First-principles data

At the HSE level, Ga<sub>2</sub>Al<sub>2</sub>NP<sub>3</sub> [Cm] (+1% equibiaxial strain in (100)) shows a volume of 17.8 Å³ per atom.